YThMo2N6 (Imm2) | r2SCAN meta-GGA | calculated density: 8.17 g/cm³ | E_hull (compound itself excluded from the hull): 63 meV atom⁻¹ | energy of cohesion: 6.13 eV atom⁻¹ | density of states at the Fermi level: 0.17 per eV per atom
U3Hf9Re2 (P6_3/mmc) | r2SCAN meta-GGA | calculated density: 14.98 g/cm³ | E_hull (compound itself excluded from the hull): 218 meV atom⁻¹ | energy of cohesion: 6.25 eV atom⁻¹ | density of states at the Fermi level: 1.41 per eV per atom
NiAs-type CrSe | r2SCAN meta-GGA | calculated density: 5.65 g/cm³ | E_hull (compound itself excluded from the hull): 38 meV atom⁻¹ | energy of cohesion: 3.69 eV atom⁻¹ | density of states at the Fermi level: 0.32 per eV per atom; vs experiment: density = 6.1 g/cm³
ZrCl (R-3m) | DFT (PBE) | calculated density: 4.09 g/cm³ | E_hull (compound itself excluded from the hull): -43 meV atom⁻¹ | energy of cohesion: 5.14 eV atom⁻¹ | density of states at the Fermi level: 0.26 per eV per atom
Pt2BrCl3 (P2_1) | r²SCAN+D4 | calculated density: 6.52 g/cm³
Al2Ti3S6Br6 (P-31m) | r²SCAN+rVV10 | calculated density: 3.77 g/cm³ | E_hull (compound itself excluded from the hull): 24 meV atom⁻¹ | energy of cohesion: 4.28 eV atom⁻¹
In3SbAs2 (Imm2) | r2SCAN meta-GGA | calculated density: 5.57 g/cm³ | E_hull (compound itself excluded from the hull): 14 meV atom⁻¹ | energy of cohesion: 2.91 eV atom⁻¹
Th2MnAs2O2 (P-4m2) | r2SCAN meta-GGA | calculated density: 8.46 g/cm³ | energy of cohesion: 6.20 eV atom⁻¹